crystal & symmetry & method & result \\
\hline
Ag-Au-Zn compound Ag$_5$Au$_4$Zn$_4$ & I4/m, #87 & r²SCAN & mean net atomic charge of Ag from Bader analysis -0.05 e; mean net atomic charge of Au from Bader analysis -0.43 e; mean net atomic charge of Zn from Bader analysis 0.49 e \\
Cs3Sn2I4Cl3 & Imm2 & r²SCAN+rVV10 & mean net atomic charge of Cs from Bader analysis 0.85 e; mean net atomic charge of Sn from Bader analysis 1.15 e; mean net atomic charge of I from Bader analysis -0.65 e; mean net atomic charge of Cl from Bader analysis -0.75 e \\
TlNbOBr4 & C2 & r²SCAN+rVV10 & mean net atomic charge of Tl from Bader analysis 0.71 e; mean net atomic charge of Nb from Bader analysis 2.42 e; mean net atomic charge of O from Bader analysis -1.06 e; mean net atomic charge of Br from Bader analysis -0.52 e \\
Ca-Ag-Bi compound CaAgBi & P-62m, #189 & r²SCAN+rVV10 & mean net atomic charge of Ca from Bader analysis 1.39 e; mean net atomic charge of Ag from Bader analysis -0.28 e; mean net atomic charge of Bi from Bader analysis -1.11 e \\
La-Zn-Bi compound La$_8$ZnBi$_5$ & I-4, #82 & r²SCAN+rVV10 & mean net atomic charge of La from Bader analysis 1.25 e; mean net atomic charge of Zn from Bader analysis -1.71 e; mean net atomic charge of Bi from Bader analysis -1.67 e \\
CrTaS$_4$ (chromium tantalum sulfide) & P2/m, #10 & r²SCAN+rVV10 & mean net atomic charge of Cr from Bader analysis 1.38 e; mean net atomic charge of Ta from Bader analysis 2.21 e; mean net atomic charge of S from Bader analysis -0.90 e \\
La3Mg7Pd4 & C2/m & r²SCAN & mean net atomic charge of La from Bader analysis 1.30 e; mean net atomic charge of Mg from Bader analysis 1.13 e; mean net atomic charge of Pd from Bader analysis -2.96 e \\
trigonal platinum dibismuthide & P31m, #157 & r²SCAN+rVV10 & mean net atomic charge of Pt from Bader analysis -0.84 e; mean net atomic charge of Bi from Bader analysis 0.42 e \\
Li2GeO3 & Cmc21 & r²SCAN & mean net atomic charge of Li from Bader analysis 0.90 e; mean net atomic charge of Ge from Bader analysis 2.42 e; mean net atomic charge of O from Bader analysis -1.41 e \\
Y-Pt-Au compound YPtAu & Cmcm, #63 & r²SCAN & mean net atomic charge of Y from Bader analysis 1.84 e; mean net atomic charge of Pt from Bader analysis -1.16 e; mean net atomic charge of Au from Bader analysis -0.68 e \\
MnHf3N4 & I4/mmm & r²SCAN & mean net atomic charge of Mn from Bader analysis 1.28 e; mean net atomic charge of Hf from Bader analysis 2.17 e; mean net atomic charge of N from Bader analysis -1.94 e \\
FrLuSe$_2$ (francium lutetium selenide) & R-3m, #166 & r²SCAN+rVV10 & mean net atomic charge of Fr from Bader analysis 0.78 e; mean net atomic charge of Lu from Bader analysis 1.94 e; mean net atomic charge of Se from Bader analysis -1.36 e \\
CaSnS$_2$ (calcium tin sulfide) & P2$_1$/c, #14 & r²SCAN & mean net atomic charge of Ca from Bader analysis 1.55 e; mean net atomic charge of Sn from Bader analysis 1.00 e; mean net atomic charge of S from Bader analysis -1.28 e \\
VRuAs (vanadium ruthenium arsenide) & F-43m, #216 & r²SCAN & mean net atomic charge of V from Bader analysis 1.18 e; mean net atomic charge of Ru from Bader analysis -0.73 e; mean net atomic charge of As from Bader analysis -0.46 e \\
Ba$_4$CaZr$_5$O$_{15}$ (barium calcium zirconium oxide) & P4/mmm, #123 & r²SCAN & mean net atomic charge of Ba from Bader analysis 1.58 e; mean net atomic charge of Ca from Bader analysis 1.67 e; mean net atomic charge of Zr from Bader analysis 2.65 e; mean net atomic charge of O from Bader analysis -1.41 e \\
Ra$_2$CrF$_6$ (radium chromium fluoride) & Cmce, #64 & r²SCAN+U & mean net atomic charge of Ra from Bader analysis 1.76 e; mean net atomic charge of Cr from Bader analysis 1.56 e; mean net atomic charge of F from Bader analysis -0.85 e \\
VSn2 & Fddd & r²SCAN & mean net atomic charge of V from Bader analysis 0.64 e; mean net atomic charge of Sn from Bader analysis -0.32 e \\
La-Fe-Ga compound La$_2$Fe$_2$Ga & Immm, #71 & r²SCAN & mean net atomic charge of La from Bader analysis 1.11 e; mean net atomic charge of Fe from Bader analysis -0.63 e; mean net atomic charge of Ga from Bader analysis -0.96 e \\
Sc-Au-Al compound Sc$_4$AuAl$_{12}$ & Im-3m, #229 & r²SCAN & mean net atomic charge of Sc from Bader analysis 1.36 e; mean net atomic charge of Au from Bader analysis -3.36 e; mean net atomic charge of Al from Bader analysis -0.17 e \\
Mg-Pt-In compound Mg$_{11}$Pt$_4$In$_9$ & Cmmm, #65 & r²SCAN & mean net atomic charge of Mg from Bader analysis 1.55 e; mean net atomic charge of Pt from Bader analysis -2.19 e; mean net atomic charge of In from Bader analysis -0.92 e \\
CaPdCd & Pnma & r²SCAN & mean net atomic charge of Ca from Bader analysis 1.38 e; mean net atomic charge of Pd from Bader analysis -1.22 e; mean net atomic charge of Cd from Bader analysis -0.16 e \\
ScFe$_4$Sb$_{12}$ (scandium iron antimonide) & Im-3, #204 & r²SCAN & mean net atomic charge of Sc from Bader analysis 1.51 e; mean net atomic charge of Fe from Bader analysis -0.02 e; mean net atomic charge of Sb from Bader analysis -0.12 e \\
Zr-Ni-Ga compound Zr$_3$Ni$_6$Ga$_2$ & Im-3m, #229 & r²SCAN & mean net atomic charge of Zr from Bader analysis 1.33 e; mean net atomic charge of Ni from Bader analysis -0.55 e; mean net atomic charge of Ga from Bader analysis -0.36 e \\
Mg$_6$CdZnO$_8$ (magnesium cadmium zinc oxide) & P4/mmm, #123 & r²SCAN & mean net atomic charge of Mg from Bader analysis 1.75 e; mean net atomic charge of Cd from Bader analysis 1.25 e; mean net atomic charge of Zn from Bader analysis 1.30 e; mean net atomic charge of O from Bader analysis -1.63 e \\